Computed values

gaseous Hf(NMe2)(OMe), name: (dimethylamido)(methoxo)hafnium by ωB97X-D3(BJ) -> zero-point vibrational energy (ZPVE) 3.358 eV
gaseous ZrCl2(NMe2), name: dichloro(dimethylamido)zirconium by ωB97X-D3(BJ) -> zero-point vibrational energy (ZPVE) 2.296 eV
gaseous SiFCl⁺, doublet, cation of: chlorofluorosilylene by ωB97X-D3(BJ) -> zero-point vibrational energy (ZPVE) 0.118 eV
gaseous CF3CH2OCF2CHF2, name: 1,1,2,2-tetrafluoroethyl 2,2,2-trifluoroethyl ether by ωB97X-D3(BJ) -> zero-point vibrational energy (ZPVE) 2.295 eV
gaseous SbF3, name: antimony trifluoride by ωB97X-D3(BJ) -> zero-point vibrational energy (ZPVE) 0.163 eV
gaseous RuCl(CO)3, name: tricarbonylchlororuthenium by ωB97X-D3(BJ) -> zero-point vibrational energy (ZPVE) 0.714 eV, lowest harmonic vibrational frequency 55 cm^-1, highest harmonic frequency 2259 cm^-1
gaseous MoCl2(NMe2), name: dichloro(dimethylamido)molybdenum by ωB97X-D3(BJ) -> zero-point vibrational energy (ZPVE) 2.307 eV
gaseous RuH(CO)4, name: tetracarbonylhydridoruthenium by ωB97X-D3(BJ) -> zero-point vibrational energy (ZPVE) 1.107 eV
gaseous RhCl2, name: rhodium dichloride by ωB97X-D3(BJ) -> zero-point vibrational energy (ZPVE) 0.057 eV
gaseous Se(NH2)(NEtMe), name: amido(ethylmethylamido)selenium by ωB97X-D3(BJ) -> zero-point vibrational energy (ZPVE) 3.762 eV
gaseous MoSF⁻, quintet, anion of: fluorosulfidomolybdenum by ωB97X-D3(BJ) (remark: a ground state's spin is unsure) -> zero-point vibrational energy (ZPVE) 0.070 eV
gaseous Ru(acac)2(CO), name: bis(acetylacetonato)(carbonyl)ruthenium by ωB97X-D3(BJ) -> zero-point vibrational energy (ZPVE) 6.461 eV